DFT results

[detailed balance with unit sticking on optB88-vdW//rev-vdW-DF2] Ni(PF3)4 adsorbed on Al-terminated NiAl(100) (remark: the same calculation in rev-vdW-DF2 missed its lab check on binding energies; some starts fell apart, so it may be short-lived): log₁₀ of the desorption rate coefficient in s⁻¹ at 200 °C = 11.2, log₁₀ of the desorption rate coefficient in s⁻¹ at 300 °C = 12.1, log₁₀ of the desorption rate coefficient in s⁻¹ at 400 °C = 12.7